With RPBE//rev-vdW-DF2, we obtain for the reaction MoCp(CO)(NO)* → MoCp(CO)* + NO* on Mo(110) (remark: an earlier saddle may be higher; the top lies below the separated reactants or products) an Ea from the adsorbed reactant of 0.82 eV.
Calculations on the reaction Ru(EtCp)(dmpd)* → Ru(CH3C(CH)CHC(CH2)CH3)(EtCp)* + H* on Ru(0001) precovered with 10.1 H per nm² (1.59 nm² cell, dmpd: 2,4-dimethylpentadienyl) with r2SCAN+rVV10//rev-vdW-DF2 (remark: the same calculation in rev-vdW-DF2 missed its lab check on clean surfaces' barriers; the search may have missed a lower arrangement of the layer) yield an Ea from the adsorbed reactant of 0.56 eV and an ETS(covered) − ETS(clean), both relative to the gas phase of 0.49 eV.
With optB88-vdW//rev-vdW-DF2, we obtain for the reaction CH* → C* + H* on Si-terminated tetragonal MoSi2(112) (remark: the same calculation in rev-vdW-DF2 missed its lab check; the surface itself rearranges) an Ea from the adsorbed reactant of 1.90 eV.
Calculations on the reaction AlF2* → AlF* + F* on Rh(111) with rev-vdW-DF2 (remark: this method missed its lab check) yield an Ea from the adsorbed reactant of 1.21 eV.